crystal	space group	system	method	remark	result
first transition state in the aqueous cleavage of the Si-N bond of Si(OH)F2-NHSiH3 (a cluster model of silicon nitride) by two HF	-	3 further explicit waters, etchant at 1 mol/L, its parts already together, associative path; at this point: Si-F forms and H transfer	ωB97M-V/SMD//B3LYP-D4	-	Si–N(leaving group) Wiberg bond index 0.82; IAO net charge q(Si) of the central atom 1.98 e; IAO charge on the leaving N -1.20 e; Si-F WBO (bond being formed) 0.17
clean β-Si3N4(0001) slab	-	band of the C-C stretch of CH3 bonded to C (mixed with the rock of CH3 bonded to C; the highest in wavenumber of 3 such; 4 modes per cell) at the reacting site after the step Hf(NEtMe)4 → Hf(NEtMe)3* + NEtMe*, lateral cell size 1.5 nm²	r2SCAN+rVV10	such values missed their lab check in r2SCAN+rVV10; the product may have lower forms	harmonic vibrational frequency (intensity-weighted average) 1065 cm-1
the aqueous cleavage of the Si-N bond of Si(NH2)(OH)2-N(SiH3)2 (a cluster model of silicon nitride) by water (helped by NH3)	-	3 further explicit waters, etchant at 1 mol/L, associative path	ωB97M-V/SMD//B3LYP-D4	this method missed its lab check	electronic energy of INT3 (adduct) relative to the separated reactants -11.5 kJ/mol; electronic energy of the fourth transition state relative to the separated reactants (Si-N breaks and H transfer) -11.0 kJ/mol; Eel(product complex) − Eel(separated reactants) -98.0 kJ/mol
monoclinic HfO2	P21/c, #14	barium–fluorine complex (Ba_Hf–F_O), charge 0, spin 1/2, on the O site with 3 Hf at a mean 2.08 Å, about C1 symmetry, nucleus: O with 3 Hf at 2.00 to 2.88 Å, 1 O at 2.04 Å and 1 Ba at 2.45 Å, 2.04 Å from the atom with the most spin	PBEsol on HSE06 geometries	this charge is never the stable one	isotropic hyperfine parameter a for ¹⁷O -46.9 MHz; ¹⁷O anisotropic HFCC A_aniso (A∥ = A_iso + 2A_aniso) -65.1 MHz; nuclear quadrupole coupling constant of ¹⁷O -5.57 MHz; Voronoi spin population of the atom 0.400 electrons
diffusion of the pair of substitutional As and a vacancy on Si sites along the (011) twin boundary in C54 TiSi2	-	conventional cell with a the shortest and c the longest edge	DFT (r2SCAN)	not checked against measurements	defect segregation energy with respect to bulk TiSi2 (negative = bound) -0.58 eV
the aqueous equilibrium [TaF2(OH)3(H2O)] ⇌ [TaOF2(OH)2(H2O)]⁻ + H⁺	-	-	ωB97M-V/C-PCM//B3LYP-D4 with no outer waters and a literature proton hydration energy	the same calculation in ωB97M-V/SMD missed its lab check	pKa value at 25 °C 3.0
c-In2O3	-	magnesium–fluorine complex (Mg_In–F_i), charge -1, spin 1/2, on the In site with 6 O at a mean 2.18 Å, about C1 symmetry, nucleus: O with 3 In at 2.12 to 2.18 Å and 1 Mg at 2.19 Å, 2.61 Å from the atom with the most spin	PBEsol on HSE06 geometries	a lower, rearranged state exists	isotropic hyperfine parameter a for ¹⁷O -14.3 MHz; ¹⁷O anisotropic HFCC A_aniso (A∥ = A_iso + 2A_aniso) -21.2 MHz; nuclear quadrupole coupling constant of ¹⁷O 1.48 MHz; Voronoi spin population of the atom 0.134 electrons
the reaction Mo(N(CH3)2)4* → Mo(N(CH3)2)3* + N(CH3)2* on Mo(321) precovered with 10.8 O per nm²	-	1.67 nm² cell	RPBE//rev-vdW-DF2	the layer rearranges into a higher form than its reference, and a lower one may exist; the barrier may be far too high, as the path may not begin at the reactant's lowest pose	ETS − EIS, with the adsorbed reactant as initial state 0.75 eV
amorphous In-Ga-O with In:Ga = 3:1	-	11 O atoms (those within 4 Å of the defect) at interstitial H (charge -1; as H on metal; nearest metals In at 1.9 Å, In at 2.0 Å, Ga at 2.7 Å, In at 3.2 Å and In at 3.2 Å)	DFT (r2SCAN)	not checked against measurements; a learned potential made the glass; usually not the lowest form at this charge; includes a lasting rearrangement of the glass; without the cell's charged background, about 0.2 eV higher per unit of positive charge	average initial-state O 1s core-level binding energy shift relative to the same atoms in the defect-free structure 0.00 eV
protonolysis reaction TaH3(CH3O)2(g) + H2(g) → TaH4(CH3O)(g) + CH3OH(g)	-	-	transition-state theory with Eckart tunneling on CCSD(T)//ωB97X-D3(BJ)	the same calculation in ωB97M-V missed its lab check on rates; its basis overbinds saddles with such heavy atoms, so the barrier is probably too low	log10 of the bimolecular rate constant in cm³/(molecule·s) at 100 °C (high-pressure limit) -36.4; log10 of the bimolecular rate constant in cm³/(molecule·s) at 200 °C (high-pressure limit) -30.1; log10 of the bimolecular rate constant in cm³/(molecule·s) at 300 °C (high-pressure limit) -26.1; log10 of the bimolecular rate constant in cm³/(molecule·s) at 400 °C (high-pressure limit) -23.7
gaseous Si(NHtBu)	-	name: (tert-butylamido)silicon	G0W0@ωB97X-D3(BJ)//ωB97X-D3(BJ)	not checked against measurements	binding energy of occupied level 13, counted from the highest, with levels of like energy grouped 16.2 eV; binding energy of occupied level 14, counted from the highest, with levels of like energy grouped 16.9 eV; binding energy of occupied level 15, counted from the highest, with levels of like energy grouped 18.8 eV; binding energy of occupied level 16, counted from the highest, with levels of like energy grouped 22.6 eV; binding energy of occupied level 17, counted from the highest, with levels of like energy grouped 24.5 eV; binding energy of occupied level 18, counted from the highest, with levels of like energy grouped 27.8 eV
Sn-substituted Hf0.5Zr0.5O2 with the tetragonal P42/nmc structure and an Sn cation fraction of 6.25%	-	in-plane lattice fixed to the polar phase's (111) plane at -2% biaxial strain, most stable orientation of this phase, one Hf15Zr15Sn2O64 special quasirandom structure	DFT (r2SCAN)	not checked against measurements; the tetragonal cell is distorted, and is tetragonal only on average	average high-frequency dielectric constant ε∞ 4.72
cubic Y2O3	-	antimony interstitial (Sb_i), most stable configuration on the diffusion path	DFT (PBEsol)	a rival form or path lies close; not checked against measurements	lowest principal value of the defect elastic dipole, q = -1, Fermi energy at the valence-band maximum (expansion positive) 12.7 eV; middle of the three eigenvalues of the elastic dipole P, charge state q = -1, Fermi level pinned at the VBM, P > 0 for expansion 29.4 eV; P_max(q = -1, EF = E_VBM), largest eigenvalue of the elastic dipole tensor (positive = expansion) 33.7 eV
rutile SnO2	-	fluorine–nitrogen complex (F_O–N_O), charge +1, spin 1/2, about C2v symmetry, nucleus: O with 3 Sn at 2.05 to 2.07 Å, 3.43 Å from the atom with the most spin, mean of 2 alike	hybrid DFT (HSE06)	-	isotropic hyperfine parameter a for ¹⁷O 0.13 MHz; ¹⁷O anisotropic HFCC A_aniso (A∥ = A_iso + 2A_aniso) -0.80 MHz; nuclear quadrupole coupling constant of ¹⁷O 6.50 MHz; EFG asymmetry parameter η 0.15; Voronoi spin population of the atom 0.003 electrons; integrated p spin density inside the atomic PAW sphere 0.003 electrons
GaSb	-	antimony on the gallium site (Sb_Ga), M_tot = 1 μ_B at q = +1, M_tot = 0 μ_B at q = 0	DFT (r2SCAN)	one charge would lose its carrier to a band; such energies were too low in their lab check	vertical PL energy, valence band hole captured by the defect at q = 0 0.40 eV
Ta4N5	I4/m, #87	germanium interstitial (Ge_i)	DFT (r2SCAN)	-	Ge Bader charge 1.92 e; atomic magnetic moment of germanium 0 Bohr magnetons; relaxation volume 7.1 Å³; shortest Ge-N interatomic distance 2.04 Å